formula & system & theory & remark & result \\
\hline
polar Pca2₁ Hf$_{0.5}$Zr$_{0.5}$O$_2$ with cation-site Nb and anion-site N fractions of 12.5% and 6.25% respectively & σ = 0, Hf$_{14}$Zr$_{14}$Nb$_4$O$_{60}$N$_4$ SQS (one configuration), homogeneous P reversal through Pbcm, O anions traversing the metal planes & LDA & not checked against measurements & barrier height for polarization switching 133.3 meV per formula unit; total energy change on polarization reversal with the dopant configuration frozen 5.5 meV per formula unit; spontaneous polarization P$_s$ (half the switched charge along c) 66.1 μC/cm2 \\
erbium-doped wurtzite AlN (4.17% of cation sites) & stress-free, one Al$_{46}$Er$_2$N$_{48}$ SQS, most favourable unconstrained ferroelectric reversal path identified in a cell of 48 f.u. & r²SCAN & not checked against measurements & barrier height for polarization switching 80.9 meV per formula unit \\
wurtzite GaN with Gd on 41.7% of the cation sites & stress-free, one quasi-random Ga28Gd20N48 cell, lowest unconstrained path found for polarization reversal in 48 formula units & r²SCAN & not checked against measurements & barrier height for polarization switching 42.3 meV per formula unit \\
scandium-doped wurtzite GaN (12.5% of cation sites) & stress-free, one Ga$_{42}$Sc$_6$N$_{48}$ SQS, most favourable unconstrained ferroelectric reversal path identified in a cell of 48 f.u. & HSE06 on r2SCAN+rVV10 geometries & not checked against measurements & barrier height for polarization switching 96.9 meV per formula unit \\
wurtzite AlN with Sc on 8.33% of the cation sites & (0001) film at +1% biaxial strain, one quasi-random Al44Sc4N48 cell, lowest unconstrained path found for polarization reversal in 48 formula units & r2SCAN+rVV10 & not checked against measurements & barrier height for polarization switching 80.0 meV per formula unit \\
Ge-alloyed polar Pca2₁ Hf$_{0.5}$Zr$_{0.5}$O$_2$ with Ge on 9.38% of cation sites & σ = 0, Zr$_{15}$Hf$_{14}$Ge$_3$O$_{64}$ SQS (one configuration), homogeneous P reversal through Pbcm, O anions traversing the metal planes & LDA & not checked against measurements & barrier height for polarization switching 161.5 meV per formula unit; total energy change on polarization reversal with the dopant configuration frozen -0.4 meV per formula unit; spontaneous polarization P$_s$ (half the switched charge along c) 80.2 μC/cm2 \\
polar Pca2₁ Hf$_{0.5}$Zr$_{0.5}$O$_2$ with cation-site Nb and anion-site N fractions of 6.25% and 3.12% respectively & unstressed, a single quasi-random Hf$_{15}$Zr$_{15}$Nb$_2$O$_{62}$N$_2$ supercell, uniform P reversal in which polar and spacer layers trade places & r²SCAN & not checked against measurements; another path to the same state is lower & barrier height for polarization switching 58.2 meV per formula unit \\
ZnO (wurtzite, P6_3mc) & biaxially strained (-3%) (0001) film, coherent polarization reversal through the layered hexagonal phase & r2SCAN+rVV10 & not checked against measurements & barrier height for polarization switching 469.0 meV per formula unit \\
Hf$_{0.5}$Zr$_{0.5}$O$_2$ (polar orthorhombic Pca2₁) doped with Co on 6.25% of the cation sublattice and charge-balanced by vacancies on 3.12% of O sites & unstressed, a single quasi-random Hf$_{15}$Zr$_{15}$Co$_2$O$_{62}$ supercell, uniform P reversal in which polar and spacer layers trade places & r2SCAN+rVV10 & not checked against measurements & barrier height for polarization switching 47.7 meV per formula unit; total energy change on polarization reversal with the dopant configuration frozen 34.8 meV per formula unit; spontaneous polarization P$_s$ (half the switched charge along c) 45.4 μC/cm2 \\
AlN (wurtzite), Mg content 25% and Ta content 12.5% of cation sites & no applied stress, one quasirandom Al$_{30}$Mg$_{12}$Ta$_6$N$_{48}$ supercell, single-domain homogeneous reversal by way of the h-BN-type structure & GGA-PBEsol & not checked against measurements & barrier height for polarization switching 50.8 meV per formula unit; total energy change on polarization reversal with the dopant configuration frozen -0.4 meV per formula unit; spontaneous polarization P$_s$ (half the switched charge along c) 121.0 μC/cm2 \\
Ge-alloyed polar Pca2₁ Hf$_{0.25}$Zr$_{0.75}$O$_2$ with Ge on 6.25% of cation sites & zero external stress, single Zr$_{23}$Hf$_7$Ge$_2$O$_{64}$ SQS cell, concerted ferroelectric switching via tetragonal geometry & r²SCAN & not checked against measurements & barrier height for polarization switching 21.1 meV per formula unit; total energy change on polarization reversal with the dopant configuration frozen 9.3 meV per formula unit; spontaneous polarization P$_s$ (half the switched charge along c) 41.3 μC/cm2 \\
Hf$_{0.5}$Zr$_{0.5}$O$_2$ (polar orthorhombic Pca2₁) doped with Yb on 6.25% of the cation sublattice and charge-balanced by vacancies on 1.56% of O sites & unstressed, a single quasi-random Hf$_{15}$Zr$_{15}$Yb$_2$O$_{63}$ supercell, uniform P reversal in which polar and spacer layers trade places & HSE06 on r2SCAN+rVV10 geometries & not checked against measurements & barrier height for polarization switching 47.3 meV per formula unit \\
lutetium-doped wurtzite AlN (33.3% of cation sites) & ε = 0% (biaxial), (0001) film, Al$_{32}$Lu$_{16}$N$_{48}$ SQS supercell, collective wurtzite-to-wurtzite inversion via the layered-hexagonal geometry & r²SCAN & not checked against measurements & barrier height for polarization switching 324.0 meV per formula unit; total energy change on polarization reversal with the dopant configuration frozen 2.0 meV per formula unit; spontaneous polarization P$_s$ (half the switched charge along c) 109.4 μC/cm2 \\
polar orthorhombic (Pca21) HfO2 & (011) film at -1% biaxial strain, uniform polarization reversal through the tetragonal structure & HSE06 on r2SCAN+rVV10 geometries & not checked against measurements & barrier height for polarization switching 75.4 meV per formula unit \\
wurtzite GaN with Ca on 4.17% of the cation sites and Hf on 4.17% of the cation sites & stress-free, one quasi-random Ga44Ca2Hf2N48 cell, lowest unconstrained path found for polarization reversal in 48 formula units & HSE06 on r2SCAN+rVV10 geometries & not checked against measurements & barrier height for polarization switching 98.9 meV per formula unit \\
La-doped polar orthorhombic ZrO$_2$ (Pca2₁) with La on 12.5% of cation sites, compensating vacancies on 3.12% of O sites, and the dopants filling adjacent cation planes normal to b in turn & homogeneous switching via polar/spacer layer exchange, stress-free Zr$_{28}$La$_4$O$_{62}$ cell & LDA & not checked against measurements & barrier height for polarization switching 35.8 meV per formula unit; total energy change on polarization reversal with the dopant configuration frozen 33.2 meV per formula unit; spontaneous polarization P$_s$ (half the switched charge along c) 38.7 μC/cm2 \\
Zn/O co-substituted wurtzite GaN (2.08% of cation sites Zn, 2.08% of anion sites O) & stress-free, one Ga$_{47}$ZnN$_{47}$O SQS, most favourable unconstrained ferroelectric reversal path identified in a cell of 48 f.u. & r2SCAN+rVV10 & not checked against measurements & barrier height for polarization switching 119.7 meV per formula unit \\
Ti-alloyed polar Pca2₁ HfO$_2$ with Ti on 6.25% of cation sites & Hf$_{30}$Ti$_2$O$_{64}$ SQS (one configuration), (111) film strained biaxially by +1%, collective polarization reversal, anions crossing the cation planes, Pbcm-mediated & r²SCAN & not checked against measurements & barrier height for polarization switching 178.7 meV per formula unit; total energy change on polarization reversal with the dopant configuration frozen 2.4 meV per formula unit; spontaneous polarization P$_s$ (half the switched charge along c) 73.1 μC/cm2 \\
AlN (wurtzite), Mg content 8.33% and Ti content 8.33% of cation sites & (0001) film, equibiaxial strain 0%, one SQS realization (Al$_{40}$Mg$_4$Ti$_4$N$_{48}$), lowest unconstrained path found for polarization switching in 48 f.u. & r²SCAN & not checked against measurements & barrier height for polarization switching 76.4 meV per formula unit \\
ZrO$_2$ (polar orthorhombic Pca2₁) doped with Y on 6.25% of the cation sublattice and charge-balanced by vacancies on 1.56% of O sites & Zr$_{30}$Y$_2$O$_{63}$ SQS (one configuration), (001) film strained biaxially by 0%, collective polarization reversal, anions crossing the cation planes, Pbcm-mediated & GGA-PBEsol & not checked against measurements & barrier height for polarization switching 139.1 meV per formula unit; total energy change on polarization reversal with the dopant configuration frozen 2.3 meV per formula unit; spontaneous polarization P$_s$ (half the switched charge along c) 66.5 μC/cm2 \\
lanthanum- and yttrium-doped Pca2_1 HfO$_2$ with the two dopants on 6.25% and 6.25% of the cation sites respectively and 3.12% of the O sites vacant for charge compensation & unstressed, a single quasi-random Hf$_{28}$La$_2$Y$_2$O$_{62}$ supercell, uniform P reversal in which polar and spacer layers trade places & GGA-PBEsol & not checked against measurements & barrier height for polarization switching 65.1 meV per formula unit; total energy change on polarization reversal with the dopant configuration frozen 52.5 meV per formula unit; spontaneous polarization P$_s$ (half the switched charge along c) 42.4 μC/cm2 \\
polar orthorhombic (Pca21) HfO2 with Mn on 6.25% of the cation sites and compensating vacancies on 3.12% of the O sites & stress-free, one quasi-random Hf30Mn2O62 cell, uniform polarization reversal with the polar and spacer layers swapping roles & r2SCAN+rVV10 & not checked against measurements & barrier height for polarization switching 74.0 meV per formula unit; total energy change on polarization reversal with the dopant configuration frozen 38.0 meV per formula unit; spontaneous polarization P$_s$ (half the switched charge along c) 49.0 μC/cm2 \\
lutetium-doped wurtzite Al$_{0.75}$Sc$_{0.25}$N (4.17% of cation sites) & no applied stress, one quasirandom Al$_{34}$Sc$_{12}$Lu$_2$N$_{48}$ supercell, single-domain homogeneous reversal by way of the h-BN-type structure & HSE06 on r2SCAN+rVV10 geometries & not checked against measurements & barrier height for polarization switching 119.5 meV per formula unit \\
polar orthorhombic (Pca21) Hf0.5Zr0.5O2 with Sc on 3.12% of the cation sites and Ta on 3.12% of the cation sites & stress-free, one quasi-random Hf15Zr15ScTaO64 cell, uniform polarization reversal through the tetragonal structure & GGA-PBEsol & not checked against measurements & barrier height for polarization switching 59.2 meV per formula unit; total energy change on polarization reversal with the dopant configuration frozen 0.3 meV per formula unit; spontaneous polarization P$_s$ (half the switched charge along c) 54.5 μC/cm2 \\
polar orthorhombic (Pca21) Hf0.5Zr0.5O2 with Mg on 3.12% of the cation sites and compensating vacancies on 1.56% of the O sites & (111) film at -2% biaxial strain, one quasi-random Zr16Hf15MgO63 cell, uniform polarization reversal through the tetragonal structure & r2SCAN+rVV10 & not checked against measurements; the tetragonal structure is distorted & barrier height for polarization switching 42.3 meV per formula unit; total energy change on polarization reversal with the dopant configuration frozen 13.9 meV per formula unit; spontaneous polarization P$_s$ (half the switched charge along c) 52.5 μC/cm2; out-of-plane P$_s$ 31.4 μC/cm2 \\
yttrium-doped wurtzite Al$_{0.75}$Sc$_{0.25}$N (4.17% of cation sites) & stress-free, one Al$_{34}$Sc$_{12}$Y$_2$N$_{48}$ SQS, most favourable unconstrained ferroelectric reversal path identified in a cell of 48 f.u. & LDA & not checked against measurements & barrier height for polarization switching 69.7 meV per formula unit \\
wurtzite AlN with Ca on 4.17% of the cation sites and Zr on 4.17% of the cation sites & stress-free, one quasi-random Al44Ca2Zr2N48 cell, uniform polarization reversal through the layered hexagonal structure & r²SCAN & not checked against measurements & barrier height for polarization switching 212.4 meV per formula unit; total energy change on polarization reversal with the dopant configuration frozen 6.5 meV per formula unit; spontaneous polarization P$_s$ (half the switched charge along c) 128.1 μC/cm2 \\
ZrO$_2$ (polar orthorhombic Pca2₁) doped with Mg on 3.12% of the cation sublattice and charge-balanced by vacancies on 1.56% of O sites & biaxially strained (+2%) (111) film, single Zr$_{31}$MgO$_{63}$ SQS, coherent polarization reversal by exchange of the polar and nonpolar spacer layers & GGA-PBEsol & not checked against measurements & barrier height for polarization switching 28.7 meV per formula unit; total energy change on polarization reversal with the dopant configuration frozen 13.6 meV per formula unit; spontaneous polarization P$_s$ (half the switched charge along c) 44.6 μC/cm2 \\
wurtzite GaN with B on 12.5% of the cation sites & stress-free, one quasi-random Ga42B6N48 cell, lowest unconstrained path found for polarization reversal in 48 formula units & r2SCAN+rVV10 & not checked against measurements & barrier height for polarization switching 111.8 meV per formula unit \\
Pca2_1 Hf$_{0.5}$Zr$_{0.5}$O$_2$:Si with 6.25% Si on the cation sublattice and 3.12% uncompensated O vacancies on the O sublattice & unstressed, a single quasi-random Hf$_{15}$Zr$_{15}$Si$_2$O$_{62}$ supercell, uniform P reversal in which polar and spacer layers trade places & HSE06 on r2SCAN+rVV10 geometries & not checked against measurements; the polar phase is strongly distorted & barrier height for polarization switching 37.0 meV per formula unit \\
polar orthorhombic (Pca21) HfO2 with Sn on 3.12% of the cation sites & stress-free, one quasi-random Hf31SnO64 cell, uniform polarization reversal with oxygen crossing the cation planes, through Pbcm & GGA-PBEsol & not checked against measurements & barrier height for polarization switching 169.7 meV per formula unit; total energy change on polarization reversal with the dopant configuration frozen 0.1 meV per formula unit; spontaneous polarization P$_s$ (half the switched charge along c) 68.4 μC/cm2 \\
lanthanum-doped wurtzite AlN (16.7% of cation sites) & ε = +1% (biaxial), (0001) film, Al$_{40}$La$_8$N$_{48}$ SQS supercell, collective wurtzite-to-wurtzite inversion via the layered-hexagonal geometry & GGA-PBEsol & not checked against measurements & barrier height for polarization switching 370.5 meV per formula unit; total energy change on polarization reversal with the dopant configuration frozen 10.1 meV per formula unit; spontaneous polarization P$_s$ (half the switched charge along c) 116.6 μC/cm2 \\